Computed values

TASK run on AlB3P4 [R3m] finished: theoretical widest band gap in the vicinity of the Fermi level = 0.413 eV, theoretical energy gap between occupied and unoccupied states = 0.413 eV
hybrid DFT (HSE06) run on stannite-type Cu2HgSnTe4 finished: theoretical widest band gap in the vicinity of the Fermi level = 0.519 eV, theoretical energy gap between occupied and unoccupied states = 0.519 eV
HSEsol run on GaAl4P4As [I-4], neutral Ga vacancy, 40-atom cell finished: theoretical widest band gap in the vicinity of the Fermi level = 1.133 eV, theoretical energy gap between occupied and unoccupied states = 0.835 eV, total spin moment per cell = 3 Bohr magnetons, maximum site-projected spin moment = 0.364 Bohr magnetons
hybrid DFT (HSE06) run on MgP4 [P-1], substitutional As impurity at the P site (4-fold site), substitution level 1/24 (remark: doubtful: the cell isn't fully relaxed) finished: theoretical widest band gap in the vicinity of the Fermi level = 1.143 eV, theoretical energy gap between occupied and unoccupied states = 1.143 eV
hybrid DFT (HSE06) run on CsF6LiZr [P312], neutral O interstitial, supercell size: 27 atoms finished: theoretical widest band gap in the vicinity of the Fermi level = 6.113 eV, theoretical energy gap between occupied and unoccupied states = 6.113 eV
DFT (r2SCAN) run on ordered Sc0.25In0.5Ga0.25N [R3m], substitutional P impurity at the N site (next to 3 Ga and 3 In), P doping level: 6.25% finished: theoretical widest band gap in the vicinity of the Fermi level = 0.780 eV, theoretical energy gap between occupied and unoccupied states = 0.780 eV
DD-r2SCANH run on AsBaO6V [P312], neutral vacancy on the O sublattice, supercell size: 27 atoms (remark: doubtful) finished: theoretical widest band gap in the vicinity of the Fermi level = 3.028 eV
DD-r2SCANH run on Ga4PAs2Sb [P-42m] finished: theoretical widest band gap in the vicinity of the Fermi level = 0.906 eV, theoretical energy gap between occupied and unoccupied states = 0.906 eV
hybrid DFT (HSE06) run on As3CdCsZn3 [Pmm2], neutral vacancy on the As sublattice (next to 2 Cd and 6 Zn), supercell size: 32 atoms finished: theoretical widest band gap in the vicinity of the Fermi level = 0.283 eV, theoretical energy gap between occupied and unoccupied states = 0.000 eV
M08-HX run on AgCa2Cl6Li [R3], neutral Ag self-interstitial, supercell size: 30 atoms finished: theoretical widest band gap in the vicinity of the Fermi level = 4.706 eV, theoretical energy gap between occupied and unoccupied states = 0.000 eV
PBE0 run on AlPS3Se [P1] finished: theoretical widest band gap in the vicinity of the Fermi level = 3.844 eV, theoretical energy gap between occupied and unoccupied states = 3.844 eV
HSEsol run on Hf2S5SeTi, 2D form finished: theoretical widest band gap in the vicinity of the Fermi level = 1.358 eV, theoretical energy gap between occupied and unoccupied states = 1.358 eV
B3PW91 run on GeS2 [I-42d], In substituting for Ge, 1 in 16 finished: theoretical widest band gap in the vicinity of the Fermi level = 3.302 eV, maximum site-projected spin moment = 0.088 Bohr magnetons [measured: undoped GeS2 (phase not stated): band gap = 3.4 eV]
PBEsol0 run on ordered AlP0.25As0.25Sb0.5 [P3m1], neutral vacancy on the Al sublattice (next to 3 P and 1 Sb), supercell size: 32 atoms finished: theoretical widest band gap in the vicinity of the Fermi level = 0.982 eV, theoretical energy gap between occupied and unoccupied states = 0.000 eV
DFT (r2SCAN) run on BaO3Ti [C222_1], substitutional Sr impurity at the Ba site (site 1 of 2), substitution level 1/6 finished: theoretical widest band gap in the vicinity of the Fermi level = 2.448 eV, theoretical energy gap between occupied and unoccupied states = 2.448 eV [measured: BaO3Ti (P4mm): band gap = 3.3 eV (n-type)]
hybrid DFT (HSE06) run on AsP3 [R3], neutral P self-interstitial, supercell size: 36 atoms finished: theoretical widest band gap in the vicinity of the Fermi level = 0.405 eV, theoretical energy gap between occupied and unoccupied states = 0.000 eV
DFT (LDA) run on double perovskite Cs2NaSbCl6 [Fm-3m], neutral Cs vacancy, 30-atom cell finished: theoretical widest band gap in the vicinity of the Fermi level = 2.640 eV, theoretical energy gap between occupied and unoccupied states = 0.000 eV
BLYP run on BaRuSbO6 [P312], neutral H interstitial, 27-atom cell finished: theoretical widest band gap in the vicinity of the Fermi level = 1.231 eV, theoretical energy gap between occupied and unoccupied states = 0.141 eV
HISS+SOC run on Pb5SSe7Sn3 [Pm] (remark: doubtful: the k-points may have missed a band edge, or a crossing of bands) finished: theoretical widest band gap in the vicinity of the Fermi level = 0.319 eV, theoretical energy gap between occupied and unoccupied states = 0.319 eV
SCAN0 run on HfZr2SSe5 [P3m1] finished: theoretical widest band gap in the vicinity of the Fermi level = 1.987 eV, theoretical energy gap between occupied and unoccupied states = 1.987 eV
DFT (r2SCAN) run on monoclinic LaTaO4 [P21/c], S substituting for O (site 4 of 4), 1 in 16 finished: theoretical widest band gap in the vicinity of the Fermi level = 2.980 eV, theoretical energy gap between occupied and unoccupied states = 2.980 eV
DFT-PBEsol run on Ga2AlP2As [P1], neutral Ga vacancy (site 3 of 4), 24-atom cell finished: theoretical widest band gap in the vicinity of the Fermi level = 1.023 eV, theoretical energy gap between occupied and unoccupied states = 0.000 eV
DFT (r2SCAN) run on NNbO2Sr [Ima2], substitutional Ge impurity at the N site, substitution level 1/6 finished: theoretical widest band gap in the vicinity of the Fermi level = 0.504 eV, theoretical energy gap between occupied and unoccupied states = 0.000 eV [measured: undoped NNbO2Sr (perovskite): optical gap = 1.8 eV (powder, approximate value)]
hybrid DFT (HSE06) run on Br3FrSn [Pm-3m] finished: theoretical widest band gap in the vicinity of the Fermi level = 1.196 eV, theoretical energy gap between occupied and unoccupied states = 1.196 eV
hybrid DFT (HSE06) run on Cl2F12Pb7 [P-6] finished: theoretical widest band gap in the vicinity of the Fermi level = 5.373 eV, theoretical energy gap between occupied and unoccupied states = 5.373 eV
DFT-PBEsol run on ordered Zr0.25Ti0.75O2 [P-4m2], neutral vacancy on the Ti sublattice (site 1 of 2), supercell size: 48 atoms finished: theoretical widest band gap in the vicinity of the Fermi level = 1.896 eV, theoretical energy gap between occupied and unoccupied states = 0.000 eV
DFT (r2SCAN) run on Ag2CdSe4Si [I-42m], substitutional Hg impurity at the Ag site, substitution level 1/8 finished: theoretical widest band gap in the vicinity of the Fermi level = 0.514 eV, theoretical energy gap between occupied and unoccupied states = 0.000 eV
DFT-PBEsol run on Zn8S4Se3Te [Pmm2], neutral Zn vacancy (site 5 of 5), 32-atom cell finished: theoretical widest band gap in the vicinity of the Fermi level = 1.313 eV, theoretical energy gap between occupied and unoccupied states = 0.000 eV
hybrid DFT (HSE06) run on ordered W0.5Mo0.5Se1.5Te0.5 [P-6m2] finished: theoretical widest band gap in the vicinity of the Fermi level = 0.949 eV, theoretical energy gap between occupied and unoccupied states = 0.949 eV
hybrid DFT (HSE06) run on In2Al3PSb4 [Imm2] finished: theoretical widest band gap in the vicinity of the Fermi level = 0.934 eV, theoretical energy gap between occupied and unoccupied states = 0.934 eV
r2SCAN50 run on Pb7S3Se3Te [Cm] finished: theoretical widest band gap in the vicinity of the Fermi level = 2.472 eV, theoretical energy gap between occupied and unoccupied states = 2.472 eV
DFT (r2SCAN) run on CdCl3FRb2 [Immm], substitutional Ba impurity at the Rb site, substitution level 1/10 finished: theoretical widest band gap in the vicinity of the Fermi level = 3.899 eV, theoretical energy gap between occupied and unoccupied states = 0.000 eV